Calculated properties

| compound | system | theory | remark | result |
|---|---|---|---|---|
| Si-I | niobium at an interstitial site (Nb(i)), charge +1, spin 1, about C3v symmetry, nucleus: Nb with 10 Si at 2.44 to 2.81 Å, part of the defect and with the most spin | PBEsol on HSE06 geometries | sensitive to the k-mesh | Voronoi atomic spin population ρ 0.396 electrons |
| clean (0001) facet of Ru | reaction Ru(chd)(CO)3 → Ru(chd)(CO)2* + CO* (Ru(chd)(CO)3 = tricarbonyl(1,3-cyclohexadiene)ruthenium) at a full inhibitor layer of aniline (bound by aniline → C6H6N* + ½ H2; 1.9 per nm²), 1.57 nm² cell | rev-vdW-DF2//r²SCAN+rVV10 | not checked against measurements; from a constrained structure, not a true saddle | transition-state energy referenced to the reactants at infinite separation -3.46 eV; change in transition-state energy due to the inhibitor (inhibited − uninhibited, most favorable site on each) -0.03 eV |
| amorphous Ga-Zn-O with Ga:Zn = 1:2 | O atom (bonded to 1 Ga and 3 Zn; 3.70 Å from the defect) at an O vacancy (charge +2; the missing O was bonded to 1 Ga and 2 Zn; nearest metals Zn at 2.1 Å, Ga at 2.5 Å, Zn at 2.5 Å, Ga at 2.6 Å and Ga at 3.7 Å) | DFT-r2SCAN | not checked against measurements; a learned potential made the glass; without the cell's charged background, about 0.2 eV higher per unit of positive charge; with the core hole its sign may differ | O 1s binding energy shift without final-state effects, relative to the O average in the defect-free film 0.62 eV; initial-state ΔBE(O 1s) vs. the same atom without the defect 0.00 eV |
| amorphous HfO2 with 6.7 OH per nm² | reaction O-[C6H11]* + MoO2Cl2 → O-MoOCl2(O[C6H11])* at a full inhibitor layer of 3-hexyne (bound by hexyne + H* → C6H11*; 2.5 per nm²), 1.19 nm² cell, gas at 10 Pa | transition-state theory on r²SCAN+rVV10 | not checked against measurements; from a constrained structure, not a true saddle; one patch of a glass that a learned potential made; with estimated vibrations | log10 of the site-normalized net reaction rate in s⁻¹ at 250 °C, with competing channels neglected -9.7; log10 of the site-normalized net reaction rate in s⁻¹ at 400 °C, with competing channels neglected -7.7; log10 of the site-normalized net reaction rate in s⁻¹ at 550 °C, with competing channels neglected -6.8 |
| Ir(111) with 8.8 O/nm² on the terrace | etch step *IrO + *O → IrO2(g) (the Ir is an adatom, and takes O from the terrace), 1.02 nm² cell | RPBE//r²SCAN+rVV10 | not checked against measurements; a higher saddle may lie on the way | barrier height 0.20 eV |
| amorphous In-Zn-O with In:Zn = 2:1 | In atom (bonded to 5 O; 2.84 Å from the defect) at an O vacancy holding one H (charge +1; as H on metal; the missing O was bonded to 3 In; nearest metals In at 2.0 Å, In at 2.1 Å, In at 2.8 Å, In at 3.3 Å and In at 3.7 Å) | LAK on r²SCAN geometries | such values missed their lab check, which had only other elements; a learned potential made the glass | ¹¹⁵In quadrupolar coupling constant C_Q 303 MHz |
| unimolecular decomposition TeO2Cl2⁻ → O + TeOCl2⁻ in vacuum | - | ωB97M-V//ωB97X-D3(BJ) | not checked against measurements; unsure, as CCSD(T) disagrees | 0 K dissociation energy 2.66 eV |
| 8-formula-unit perovskite CaTiO3 cell containing 1 Al and 1 Nb in place of Ti atoms | lowest arrangement found, stress-free, space group P-1 | r²SCAN+rVV10 | not checked against measurements | O weight at the valence band maximum (VBM) 0.95; Ti character of the CBM 0.77; Nb character of the CBM 0.17; O character of the CBM 0.05 |